Relaxed structures from a DFT study of the In vacancy at the P core of the perfect 60° dislocation in InP (F-43m)

They can include metastable forms and reference structures, such as a clean host or a free molecule. Learned potentials proposed many of the starting structures, and made any amorphous part.

The defect in the dipole's cell (In287P288, charge +1), relaxed in r2SCAN:
575
Lattice="19.6787 -20.5315 -0.9592 23.5939 20.5315 0.4259 0 0 16.707" pbc="T T T"
P 25.749 -0.473 -0.314
P 23.916 -3.848 -0.027
In 19.007 -2.98 -0.034
In 26.333 -2.991 -0.03
P 11.212 -0.685 -0.042
In 24.053 -16.704 0.127
P 21.7 -7.259 0.148
In 24.108 -6.41 0.117
P 16.648 -3.868 0.07
P 31.578 -3.552 0.104
P 21.587 -17.547 0.153
In 16.829 -16.667 0.241
P 24.171 -14.125 0.199
In 26.607 -13.259 0.239
In 19.355 -13.237 0.249
P 26.647 -10.667 0.213
In 21.779 -9.823 0.207
In 29.075 -9.78 0.242
P 29.087 -7.17 0.16
In 16.874 -6.416 0.228
In 31.517 -6.207 0.205
P 16.957 -14.111 0.32
P 19.375 -10.679 0.265
In 14.605 -9.823 0.386
P 14.505 -7.284 0.396
In 34.217 -2.88 0.397
P 12.236 -10.708 0.525
In 11.974 -3.106 0.472
P 42.3 -0.464 0.511
In 9.773 -6.566 0.621
In 37.517 0.445 0.585
P 7.382 -7.34 0.73
P 35.041 -0.41 0.667
P 38.024 2.969 0.744
P 9.685 -4.059 0.751
In 5.431 -2.937 0.853
In 33.46 4.055 0.92
In 35.861 7.305 0.873
P 6.486 -0.527 0.994
In 1.543 0.432 0.974
P 33.448 6.56 0.98
P 31.105 3.161 1.054
In 31.008 10.673 1.077
In 9.152 0.442 1.211
P 9.322 2.986 1.187
In 28.662 7.334 1.156
P 28.614 9.859 1.181
P 11.8 6.342 1.297
P 26.31 6.413 1.296
P 21.489 9.817 1.336
P 14.222 9.868 1.274
In 16.66 10.7 1.331
In 23.887 10.692 1.29
P 16.74 13.281 1.323
P 23.959 13.25 1.317
In 19.189 14.112 1.349
In 26.353 14.148 1.256
P 26.6 16.699 1.337
In 11.849 3.731 1.361
In 26.446 3.869 1.36
P 19.121 6.4 1.4
In 14.216 7.263 1.351
In 21.526 7.256 1.374
P 19.444 16.673 1.404
In 21.915 17.563 1.386
P 16.858 2.98 1.493
P 24.102 2.954 1.483
In 19.27 3.838 1.503
P 14.871 -0.51 1.614
P 29.322 -0.415 1.741
In 17.24 0.435 1.699
In 24.51 0.422 1.739
P 22.137 -0.463 1.764
In 22.635 -2.992 2.032
In 31.442 0.844 2.033
P 20.243 -3.847 2.075
P 27.67 -3.797 2.094
In 15.451 -3.001 2.148
In 30.118 -2.89 2.134
In 20.402 -16.673 2.248
P 25.366 -7.245 2.218
In 20.468 -6.403 2.228
In 27.788 -6.374 2.233
P 17.976 -17.561 2.307
P 20.542 -14.11 2.322
In 22.963 -13.255 2.288
P 22.995 -10.682 2.293
P 30.279 -10.694 2.345
In 25.414 -9.822 2.293
P 18.082 -7.265 2.315
P 32.733 -7.141 2.316
In 15.81 -13.219 2.419
In 18.182 -9.817 2.358
In 35.208 -6.373 2.448
P 15.794 -10.675 2.463
In 13.327 -6.473 2.514
P 13.164 -3.942 2.532
P 35.411 -3.796 2.488
In 37.937 -2.978 2.53
In 11.032 -9.887 2.617
P 38.645 -0.479 2.648
In 41.116 0.432 2.594
P 10.974 -7.371 2.685
In 6.27 -6.444 2.839
In 34.087 0.676 2.797
In 36.969 3.927 2.847
In 8.757 -3.136 2.934
P 37.021 6.454 2.944
P 6.367 -3.905 2.965
In 5.161 0.415 3.033
P 34.578 3.159 2.983
P 2.632 -0.45 3.088
In 32.261 7.364 3.08
P 32.212 9.878 3.147
P 5.55 2.969 3.191
In 29.924 4.029 3.154
P 29.873 6.539 3.23
In 8.039 3.791 3.281
P 8.128 6.38 3.297
In 27.443 10.714 3.282
In 13.007 10.769 3.349
P 27.472 13.254 3.339
P 9.56 -0.718 3.449
In 10.575 7.226 3.373
In 25.114 7.275 3.389
P 17.867 9.826 3.424
P 25.065 9.824 3.372
In 20.288 10.677 3.424
P 20.371 13.242 3.435
In 22.788 14.12 3.411
In 25.477 17.59 3.426
P 13.149 2.875 3.47
P 27.648 3.004 3.453
P 15.46 6.395 3.456
P 22.735 6.393 3.465
In 17.884 7.252 3.479
P 23.045 16.677 3.472
In 13.58 0.305 3.639
P 20.511 2.97 3.61
In 15.563 3.814 3.554
In 22.894 3.839 3.56
P 18.505 -0.447 3.827
In 20.891 0.427 3.819
In 28.072 0.494 3.789
P 25.748 -0.471 3.862
P 23.908 -3.847 4.145
In 19.018 -2.97 4.149
In 26.326 -2.99 4.145
P 21.559 -17.542 4.336
In 24.017 -16.677 4.322
P 21.694 -7.262 4.321
P 29.086 -7.18 4.338
In 24.102 -6.41 4.292
P 16.666 -3.862 4.259
P 31.58 -3.557 4.28
In 16.842 -16.675 4.411
P 24.158 -14.108 4.382
In 26.601 -13.27 4.423
In 19.361 -13.247 4.421
P 19.373 -10.685 4.44
P 26.646 -10.678 4.389
In 21.778 -9.829 4.382
In 29.075 -9.793 4.424
In 16.88 -6.409 4.406
In 31.516 -6.213 4.383
P 16.96 -14.115 4.494
In 14.612 -9.835 4.57
P 14.52 -7.3 4.595
In 34.223 -2.883 4.572
P 11.448 -0.657 4.574
P 12.232 -10.697 4.686
In 12.055 -3.113 4.684
P 42.212 -0.467 4.688
In 37.542 0.436 4.749
In 9.803 -6.61 4.812
P 35.061 -0.415 4.837
P 7.398 -7.347 4.902
P 38.036 2.963 4.915
P 9.778 -4.118 4.989
In 35.86 7.313 5.042
In 5.342 -2.941 5.067
In 33.462 4.054 5.091
P 33.45 6.559 5.148
P 6.081 -0.463 5.242
In 1.404 0.454 5.154
P 31.107 3.159 5.225
In 28.663 7.333 5.332
In 31.009 10.668 5.25
P 9.23 2.918 5.415
P 28.615 9.858 5.357
In 26.333 14.139 5.439
In 8.581 0.418 5.489
In 11.793 3.647 5.519
In 26.446 3.869 5.536
P 11.776 6.282 5.473
P 26.311 6.412 5.472
In 14.191 7.231 5.526
P 14.207 9.842 5.452
P 21.482 9.813 5.512
In 16.644 10.684 5.506
In 23.88 10.688 5.466
P 23.941 13.244 5.496
P 16.725 13.267 5.498
In 19.172 14.102 5.522
P 26.536 16.689 5.525
P 19.114 6.396 5.577
In 21.52 7.252 5.55
P 19.412 16.664 5.577
In 21.872 17.554 5.554
P 16.854 2.971 5.671
P 24.102 2.954 5.66
In 19.264 3.834 5.68
P 14.895 -0.525 5.824
P 22.138 -0.463 5.941
P 29.324 -0.416 5.914
In 17.248 0.426 5.888
In 24.51 0.422 5.916
In 22.638 -2.992 6.212
In 31.451 0.837 6.192
P 20.247 -3.848 6.258
P 27.669 -3.798 6.267
In 15.476 -2.999 6.35
In 30.117 -2.891 6.307
In 20.396 -16.674 6.443
P 25.363 -7.246 6.39
In 20.468 -6.404 6.406
In 27.786 -6.375 6.406
P 17.971 -17.565 6.492
P 20.539 -14.111 6.505
In 22.96 -13.255 6.482
P 22.992 -10.682 6.473
P 30.275 -10.722 6.524
In 18.181 -9.817 6.534
In 25.411 -9.824 6.468
P 18.081 -7.263 6.498
P 32.728 -7.154 6.493
In 15.813 -13.222 6.598
In 35.202 -6.382 6.626
P 15.793 -10.676 6.653
In 13.34 -6.486 6.714
P 35.404 -3.803 6.668
In 37.927 -2.983 6.715
In 11.039 -9.911 6.798
P 13.199 -3.963 6.757
P 38.628 -0.484 6.838
In 41.092 0.431 6.799
P 10.992 -7.4 6.881
In 6.266 -6.47 7.004
In 34.096 0.674 6.962
In 36.972 3.921 7.015
P 6.362 -3.937 7.119
In 8.748 -3.157 7.107
P 37.023 6.45 7.109
P 34.579 3.159 7.156
P 2.426 -0.441 7.288
In 4.859 0.479 7.251
In 29.925 4.02 7.327
In 32.265 7.346 7.252
P 32.219 9.856 7.312
P 5.488 2.985 7.394
P 29.874 6.529 7.403
In 7.996 3.787 7.507
P 8.109 6.372 7.491
P 25.059 9.817 7.547
In 27.439 10.701 7.458
In 12.999 10.753 7.527
P 27.465 13.24 7.512
P 13.121 2.858 7.634
P 27.647 2.999 7.628
P 15.444 6.375 7.632
P 22.73 6.388 7.64
In 10.568 7.187 7.557
In 25.11 7.268 7.564
P 17.852 9.812 7.6
In 20.272 10.665 7.599
P 20.347 13.23 7.61
In 22.76 14.107 7.586
P 22.979 16.665 7.649
In 25.389 17.58 7.601
P 9.449 -0.718 7.663
In 15.545 3.793 7.724
In 22.891 3.835 7.736
In 17.868 7.238 7.653
In 13.461 0.286 7.761
P 20.508 2.964 7.785
P 18.517 -0.456 8.009
P 25.749 -0.473 8.038
In 20.9 0.424 8.003
In 28.074 0.491 7.963
P 23.914 -3.848 8.323
In 19.025 -2.979 8.339
In 26.33 -2.991 8.321
P 21.548 -17.54 8.539
P 21.697 -7.261 8.499
P 29.086 -7.178 8.509
In 24.105 -6.411 8.467
P 16.668 -3.859 8.467
P 31.579 -3.557 8.455
In 16.834 -16.678 8.593
In 24.015 -16.684 8.556
P 24.154 -14.111 8.577
In 26.594 -13.262 8.616
In 19.358 -13.245 8.603
P 19.373 -10.684 8.617
P 26.642 -10.671 8.565
In 21.777 -9.826 8.561
In 29.073 -9.791 8.593
In 16.878 -6.407 8.593
In 31.515 -6.213 8.557
P 16.959 -14.12 8.673
In 14.61 -9.823 8.762
P 14.515 -7.284 8.811
In 34.221 -2.882 8.751
P 11.34 -0.621 8.808
P 12.244 -10.724 8.86
In 12.029 -3.073 8.854
P 42.184 -0.469 8.903
In 37.531 0.439 8.937
In 9.794 -6.624 8.986
P 35.051 -0.412 9.017
P 7.4 -7.394 9.053
P 38.027 2.965 9.094
P 9.767 -4.126 9.164
In 5.27 -2.99 9.187
In 35.867 7.291 9.215
P 5.896 -0.497 9.332
In 33.462 4.05 9.268
P 33.45 6.556 9.327
In 1.364 0.462 9.415
P 31.107 3.157 9.402
In 31.016 10.626 9.416
In 28.66 7.316 9.504
P 28.613 9.839 9.529
P 9.177 2.849 9.623
P 26.306 6.402 9.647
P 14.199 9.825 9.63
In 23.867 10.674 9.639
In 26.311 14.116 9.605
In 8.325 0.386 9.671
In 11.746 3.57 9.688
In 26.445 3.86 9.711
P 11.761 6.232 9.662
P 19.106 6.385 9.749
In 14.17 7.208 9.7
In 21.512 7.242 9.724
P 21.47 9.802 9.686
In 16.637 10.673 9.684
P 23.92 13.229 9.666
P 16.718 13.258 9.678
In 19.164 14.095 9.705
P 26.473 16.665 9.677
P 24.1 2.948 9.835
P 16.842 2.958 9.845
P 19.401 16.658 9.765
In 21.857 17.55 9.755
In 19.256 3.824 9.853
P 14.857 -0.53 9.982
P 22.14 -0.467 10.124
P 29.323 -0.417 10.091
In 17.246 0.412 10.053
In 24.512 0.418 10.095
P 20.258 -3.851 10.442
P 27.671 -3.798 10.443
In 22.647 -2.995 10.391
In 31.446 0.838 10.377
In 15.448 -2.998 10.546
In 30.118 -2.891 10.484
In 20.382 -16.668 10.635
In 25.412 -9.818 10.645
P 25.365 -7.241 10.567
In 20.474 -6.407 10.586
In 27.789 -6.374 10.581
P 17.96 -17.562 10.678
P 20.536 -14.106 10.688
In 22.958 -13.246 10.667
P 22.993 -10.675 10.652
P 30.277 -10.704 10.693
In 18.183 -9.819 10.713
P 18.088 -7.266 10.676
P 32.73 -7.145 10.668
In 15.811 -13.227 10.774
P 15.798 -10.684 10.83
In 35.205 -6.377 10.804
P 35.405 -3.799 10.849
In 13.307 -6.412 10.91
In 37.929 -2.981 10.904
In 11.048 -9.943 10.962
P 11.002 -7.436 11.032
P 13.132 -3.866 10.979
P 38.62 -0.479 11.028
In 41.083 0.434 11.01
In 34.09 0.676 11.145
P 6.226 -4.1 11.211
In 8.575 -3.319 11.245
In 36.968 3.923 11.199
P 34.576 3.161 11.336
P 37.019 6.451 11.296
In 32.262 7.347 11.432
P 2.488 -0.456 11.507
In 4.947 0.426 11.47
In 29.924 4.019 11.504
P 32.215 9.858 11.5
P 5.546 2.945 11.587
P 29.871 6.527 11.581
In 27.414 10.653 11.628
In 29.825 13.921 11.582
P 8.116 6.374 11.662
In 10.562 7.21 11.725
In 25.1 7.246 11.739
P 25.035 9.79 11.72
In 13.003 10.763 11.7
P 27.419 13.181 11.676
P 27.647 2.998 11.805
In 8.095 3.771 11.788
P 15.444 6.383 11.809
P 22.719 6.375 11.815
In 17.875 7.236 11.829
P 17.854 9.81 11.777
In 20.275 10.663 11.777
P 20.352 13.229 11.789
In 22.767 14.105 11.766
P 22.995 16.663 11.835
In 25.413 17.57 11.792
P 13.093 2.879 11.866
In 15.555 3.81 11.904
In 22.887 3.824 11.911
P 20.502 2.957 11.959
P 8.48 -0.808 12.056
In 13.854 0.464 12.061
In 28.074 0.491 12.141
P 18.499 -0.457 12.19
P 25.751 -0.475 12.216
In 20.889 0.418 12.179
P 23.918 -3.848 12.503
In 19.028 -2.977 12.513
In 26.334 -2.992 12.499
In 24.109 -6.41 12.646
P 16.673 -3.866 12.631
P 31.579 -3.553 12.633
P 21.552 -17.538 12.716
In 24.017 -16.69 12.693
P 24.165 -14.114 12.748
P 26.645 -10.663 12.741
In 21.78 -9.824 12.74
P 21.702 -7.26 12.678
P 29.087 -7.172 12.687
In 31.517 -6.208 12.733
In 16.828 -16.672 12.777
In 26.608 -13.252 12.78
In 19.354 -13.241 12.781
P 19.376 -10.681 12.796
In 29.076 -9.784 12.767
In 16.88 -6.416 12.766
P 16.956 -14.116 12.853
In 14.605 -9.829 12.925
In 34.219 -2.881 12.93
P 14.514 -7.29 12.957
In 11.78 -2.932 12.997
P 12.233 -10.709 13.054
In 9.791 -6.73 13.134
P 10.468 -0.527 13.12
P 42.229 -0.463 13.092
In 37.52 0.442 13.123
P 35.043 -0.41 13.199
P 7.371 -7.401 13.253
P 9.685 -4.255 13.259
In 5.354 -3.059 13.315
P 6.483 -0.68 13.253
P 38.023 2.967 13.276
In 33.46 4.054 13.448
In 35.86 7.303 13.401
P 33.446 6.56 13.509
In 1.43 0.451 13.626
P 31.104 3.162 13.582
In 30.996 10.62 13.608
In 28.655 7.309 13.685
P 28.598 9.83 13.709
P 9.323 2.718 13.755
P 11.806 6.334 13.826
P 26.301 6.398 13.825
P 14.221 9.866 13.804
In 23.873 10.674 13.818
P 23.934 13.23 13.844
In 26.329 14.107 13.781
P 26.531 16.657 13.849
In 11.675 3.712 13.896
In 26.443 3.857 13.889
P 19.11 6.387 13.928
In 21.516 7.244 13.902
In 14.207 7.261 13.885
P 21.475 9.804 13.864
In 16.657 10.697 13.862
P 16.735 13.278 13.855
In 19.182 14.108 13.885
P 19.426 16.669 13.946
In 21.89 17.556 13.946
P 24.098 2.946 14.012
P 16.848 2.963 14.022
In 19.264 3.825 14.03
P 14.82 -0.511 14.241
In 17.239 0.418 14.244
P 22.14 -0.469 14.296
P 29.321 -0.416 14.27
In 24.512 0.417 14.27
P 20.257 -3.851 14.615
P 27.672 -3.797 14.623
In 22.646 -2.995 14.568
In 31.441 0.843 14.557
P 25.368 -7.241 14.747
In 15.404 -3.035 14.678
In 30.118 -2.89 14.662
In 20.386 -16.659 14.805
In 22.961 -13.248 14.831
P 22.996 -10.677 14.828
In 25.415 -9.818 14.823
P 32.736 -7.133 14.846
In 20.475 -6.406 14.761
In 27.79 -6.373 14.76
P 17.964 -17.558 14.854
P 20.538 -14.1 14.863
P 30.285 -10.678 14.874
In 18.183 -9.819 14.888
P 18.089 -7.268 14.85
In 15.808 -13.221 14.95
P 15.796 -10.679 14.998
In 13.295 -6.428 15.034
In 35.212 -6.369 14.981
P 13.073 -3.885 15.008
P 35.411 -3.792 15.025
In 37.936 -2.977 15.078
P 9.604 -0.694 15.145
In 11.037 -9.914 15.163
P 10.974 -7.402 15.242
P 38.627 -0.475 15.203
In 41.091 0.436 15.18
In 8.734 -3.147 15.318
In 34.082 0.679 15.326
In 6.265 -6.473 15.352
P 6.354 -3.937 15.435
In 36.964 3.927 15.378
P 34.573 3.163 15.515
P 37.018 6.455 15.475
P 2.786 -0.46 15.589
In 5.424 0.422 15.589
In 32.261 7.353 15.616
P 5.622 2.981 15.699
In 8.142 3.806 15.695
In 29.924 4.023 15.686
P 32.212 9.865 15.686
P 8.139 6.4 15.833
P 29.871 6.532 15.762
In 27.437 10.697 15.81
In 10.579 7.244 15.888
In 25.11 7.266 15.918
P 25.058 9.815 15.9
In 13.013 10.779 15.877
P 27.466 13.235 15.861
In 22.796 14.122 15.944
P 13.139 2.951 15.989
P 27.646 3.001 15.985
P 15.468 6.407 15.986
P 22.729 6.387 15.994
In 17.89 7.257 16.01
P 17.871 9.83 15.955
In 20.291 10.679 15.956
P 20.377 13.245 15.966
P 23.071 16.679 16.007
In 25.511 17.6 15.963
P 20.507 2.964 16.138
In 15.572 3.828 16.083
In 22.892 3.834 16.089
In 13.512 0.424 16.241
In 20.895 0.423 16.348
In 28.073 0.493 16.32
P 18.506 -0.453 16.361
